Within r2SCAN ΔSCF on r2SCAN+rVV10 geometries, a surface Al atom (bonded to 3 N, and to Cl of the adsorbate; 0.1 Å above the adsorbate-free surface's top heavy atom) beside reacted MoO2Cl2 (split into ClMoO2 (on Al and N) and Cl (on Al)) on AlN(10-10) (clean surface) (at a coverage of 1.08/nm²) (remark: its lab check passed, but had no case like this; its calibration, in a metal, may not carry over; other products may be lower) is found to have a core-level Al 2p3/2 binding energy (from the vacuum level of the adsorbate-free surface, calibrated to one measured line) of 77.48 eV.
gaseous i-Si4H10 (name: isotetrasilane) was studied in PBE0-D3(BJ)//ωB97X-D3(BJ), where its vertical ionization energy equals 9.67 eV and its adiabatic ionization energy equals 8.83 eV.
Within r2SCAN-D4//PBE0-D3(BJ), the gas-phase reaction BBr3 + H2O → BBr2(OH) + HBr (remark: not checked against measurements; the barrier from the reactants' complex may be much higher) is found to have an activation enthalpy at 298 K (one step, from separated reactants) of 13.5 kJ/mol.
wurtzite GaN with Sr on 4.17% of the cation sites and Si on 4.17% of the cation sites (stress-free, one quasi-random Ga44Sr2Si2N48 cell) was studied in PBEsol (remark: the same calculation in r2SCAN+rVV10 missed its lab check), where its optical permittivity perpendicular to c equals 5.92 and its optical permittivity along c equals 6.10.
wurtzite AlN with Be on 4.17% of the cation sites and Sn on 4.17% of the cation sites (stress-free, one quasi-random Al44Be2Sn2N48 cell, single domain) was studied in PBEsol (remark: not checked against measurements), where its elastic constant C11 equals 367 GPa, its elastic constant C12 equals 132 GPa, its elastic constant C13 equals 105 GPa, its elastic constant C33 equals 347 GPa and its elastic constant C44 equals 107 GPa.
An In atom (with a share of the trapped electrons; neighbours O at 2.16, 2.16, 2.21 and 2.28 Å; nearest metal In at 3.07 Å; 2.03 Å from the defect) at an O vacancy (charge 0; the missing O was bonded to 3 In and 1 Ga; nearest metals In at 1.8 Å, In at 2.0 Å, In at 2.2 Å, Ga at 2.4 Å and Ga at 3.3 Å) in InGaZnO4 in the amorphous phase was studied in r2SCAN (remark: not checked against measurements; a learned potential made the glass; with the core hole its sign may differ), where its initial-state In 1s binding-energy shift (relative to its element's mean in the defect-free film) equals 0.25 eV and its initial-state In 1s binding-energy shift (relative to the same atom without the defect) equals 0.30 eV.
Within r2SCAN + dilute-defect thermodynamics, the titanium vacancy (V_Ti) in Al2 Ti1 (Cmmm, No. 65) (with lattice parameters ordered a < b) (remark: not checked against measurements) is found to have an effective formation energy at low temperature (stoichiometric crystal) of 1.39 eV.
A surface Ru atom (bonded to 2 O and 9 Ru, and to Ti of the adsorbate; 1.3 Å below the adsorbate-free surface's top heavy atom) beside reacted TiCl4 (split into Cl3Ti (on O and Ru) and Cl (on Ru)) on Ru(0001) surface with a 1/4 ML p(2×2) oxygen adlayer in hcp hollow sites (at a coverage of 0.99/nm²) was studied in r2SCAN on r2SCAN+rVV10 geometries (remark: other products may be lower), where its Bader charge of Ru (ground state) equals 0.22 e and its Bader charge of Ru (with the core hole, counting its charge) equals -0.09 e.
Pca2_1 Hf0.5Zr0.5O2:(Y,Ti) with 12.5% Y and 6.25% Ti on the cation sublattice and 3.12% charge-compensating V_O on the O sublattice (zero stress, one Hf13Zr13Y4Ti2O62 SQS supercell, best unconstrained minimum-energy path found for switching 32 f.u.) was studied in PBEsol (remark: not checked against measurements), where its switching barrier equals 53.3 meV per formula unit.
Within r2SCAN, an O atom (bonded to 1 In and 3 Zn; 2.66 Å from the defect) at an O vacancy (charge 0; the missing O was bonded to 4 Zn; nearest metals Zn at 1.5 Å, Zn at 1.8 Å, Zn at 1.9 Å, Zn at 2.8 Å and Zn at 3.3 Å) in amorphous indium gallium zinc oxide with an atomic ratio of In:Ga:Zn = 1:1:4 (remark: such values missed their lab check; a learned potential made the glass) is found to have a quadrupole coupling C_Q of ¹⁷O of 1.69 MHz and a field-gradient asymmetry η of 0.28.
Within a mean-field microkinetic model on RPBE//rev-vdW-DF2 (worse than guessing on published processes), thermal ALD of Ni2Si on Ni-terminated δ-Ni2Si(100) (b < a < c setting) using Ni(CH2CHCH2)2 followed by SiH2I2 (doses: 10 Pa for 2 s then 100 Pa for 10 s, with 5 s purges) (remark: this model missed its lab check; growth from the precursor alone may be false; the precursor already loosens a ligand as it lands; the model has no sink for the precursor's carbon, so any that stays limits growth; some by-products' volatility is assumed; saturation is unsure, as dense layers rebuild the surface; unlimited, CVD-like growth from an endless supply of gas, off the film's composition, with solid C favoured) is found to have a net Ni growth per cycle (400 °C) of 170000 atoms/nm² and a net Si growth per cycle (400 °C) of 1500 atoms/nm².
Co(tmeda)Cl2 adsorbed on Co/Si-terminated CoSi(100) (tmeda: tetramethylethylenediamine) was studied in rev-vdW-DF2, where its Co-N bond length within the adsorbate equals 2.27 Å and its longest Co-Cl bond length within the adsorbate equals 2.44 Å.
A carbon–gallium defect pair (C_Si–Ga_Si) in alpha-quartz silicon(IV) oxide (charge -1, C1 symmetry, local vibrational mode: the highest of 5, mainly a stretch of O-C) was studied in HSE06 at r2SCAN's lattice (remark: its lab check passed, but had no case like this; may lie within the host's longitudinal optical band), where its harmonic wavenumber equals 1275 cm-1.
Within harmonic transition-state theory on optB88-vdW//rev-vdW-DF2, the reaction TiCl* → Ti* + Cl* on N/Ti-terminated TiN(100) (remark: the same calculation in rev-vdW-DF2 missed its lab check on barriers) is found to have a log10 of the forward rate constant in s⁻¹ (200 °C) of 0.7, a log10 of the forward rate constant in s⁻¹ (300 °C) of 2.8, a log10 of the forward rate constant in s⁻¹ (400 °C) of 4.3 and a log10 of the backward rate constant in s⁻¹ (300 °C, per site at unit coverages) of 12.1.
a free-standing (101) film of 8 cation layers cut from non-polar orthorhombic (Pbcn) ZrO2 (indexed on a 5.0 × 5.6 × 5.2 Å cell, bare) was studied in r2SCAN+rVV10 (remark: not checked against measurements; the Pbcn crystal isn't quite a minimum; the film left that phase as it relaxed, and what it became depends on the search), where its mean cation Bader charge in cation layer 1 (counted from the surface, mean of both faces) equals 2.63 e, its mean cation Bader charge in cation layer 2 (counted from the surface, mean of both faces) equals 2.64 e, its mean cation Bader charge in cation layer 3 (counted from the surface, mean of both faces) equals 2.66 e and its mean cation Bader charge in cation layer 4 (counted from the surface, mean of both faces) equals 2.66 e.
the gas-phase reaction AuMe(py) → AuMe + pyridine (py: pyridine) was studied in PBE0-D3(BJ) (remark: this method missed its lab check), where its bond dissociation enthalpy at 298 K equals 131.8 kJ/mol and its reaction entropy at 298 K and 1 bar equals 145 J/(mol K).
Within r2SCAN with HSE06 band edges, a gold-on-aluminum substitution (Au_Al) in Al7 In1 N8 (Cm, No. 8) (ordered alloy, 4-fold N-coordinated 4b site, mean host bond length 1.90 Å, μ(Au) = -0.94 eV and μ(Al) = -3.06 eV with respect to the elements) (remark: not checked against measurements) is found to have a formation energy with Fermi level at valence band top (charge +2) of 4.68 eV, a formation energy with Fermi level at valence band top (charge -1) of 7.95 eV, a formation energy with Fermi level at valence band top (charge -2) of 10.83 eV and a formation energy with Fermi level in mid gap of 5.68 eV.
Within transition-state theory on r2SCAN+rVV10, isopropoxodimethylaluminium adsorbed on amorphous HfO2 with 6.7 OH per 100 Å² of surface (1.19 nm² surface unit cell, gas-phase pressure of 10 Pa) (remark: not checked against measurements; includes a rearrangement of the surface; one patch of a glass that a learned potential made) is found to have a log10 of the equilibrium fractional coverage by the intact molecule, ignoring reactions (250 °C) of 0.0.
Within HSE06 on r2SCAN geometries, a Ga atom (bonded to 4 O; 3.27 Å from the defect) at interstitial H (charge -1; as H on metal; nearest metals Zn at 1.7 Å, Zn at 2.0 Å, Zn at 2.2 Å, Zn at 3.0 Å and Ga at 3.2 Å) in amorphous Ga-Zn oxide (Ga:Zn = 1:5) (remark: such values missed their lab check; a learned potential made the glass; usually not the lowest form at this charge) is found to have a quadrupole coupling C_Q of ⁷¹Ga of 16.8 MHz.
Pd_Al in RuAl(100) (Al-terminated, top-plane site) was studied in RPBE on rescaled rev-vdW-DF2 geometries (remark: the same calculation in rev-vdW-DF2 missed its lab check on pure metals), where its substitution energy (Pd taken from solid Pd, Al returned to solid Al) equals 1.02 eV and its segregation energy (from the like site 5.8 Å deep, negative if this site is favored) equals -1.24 eV.
Within r2SCAN+rVV10, polar orthorhombic (Pca21) Hf0.5Zr0.5O2 with Al on 6.25% of the cation sites and compensating vacancies on 1.56% of the O sites ((001) film at -2% biaxial strain, one quasi-random Hf15Zr15Al2O63 cell, uniform polarization reversal with the polar and spacer layers swapping roles) is found to have a volume per cation site (at the transition state) of 32.30 Å³ and a calculated band gap (at the transition state) of 4.03 eV.
the reaction CO* → C* + O* on Ir(211) was studied in r2SCAN+rVV10//rev-vdW-DF2 (remark: the same calculation in rev-vdW-DF2 missed its lab check), where its activation barrier from the adsorbed reactant equals 2.10 eV and its energy of the transition state relative to the gas-phase reactant equals -0.62 eV.
Within r2SCAN+rVV10, w-Al0.75Sc0.25N:La with La at 16.7% of cation sites ((0001)-oriented film at -1% epitaxial strain, biaxial, one Al28Sc12La8N48 special quasirandom structure, uniform switching through the hexagonal layered (h-BN-type) phase) is found to have a volume per cation site (at the transition state) of 24.62 Å³, a c/a ratio (at the transition state) of 1.539 and a calculated band gap (at the transition state) of 1.98 eV.
Within LAK on r2SCAN geometries, an O atom (bonded to 2 Ga and 1 Zn; 3.52 Å from the defect) at interstitial H (charge -1; as a hydroxyl; nearest metals Zn at 2.5 Å, Ga at 2.5 Å, In at 2.7 Å, Ga at 2.8 Å and Ga at 2.8 Å) in amorphous indium gallium zinc oxide with an atomic ratio of In:Ga:Zn = 2:2:1 (remark: such values missed their lab check; a learned potential made the glass; metals trap two of the electrons, and in HSE06 such forms are almost never as stable as charge +1) is found to have a quadrupole coupling C_Q of ¹⁷O of 4.43 MHz.